Calculated properties

DFT (r2SCAN) predicts that interstitial N at the coincidence interface of Pnma NiSi(010) with Ta-terminated WC-type TaN(0001) (one solute atom per 1.42 nm², matched at 5:19 surface cells, rotated by 7.4°, TaN strained by 3.5% and -3%) (remark: not checked against measurements; an idealized interface, with no sites tried inside the TaN; the host has moments that may be an artifact; the conductor would break within itself first) has a free-surface segregation energy from an interstitial site in bulk NiSi (negative if bound) (solute on the NiSi fracture surface) of -2.81 eV.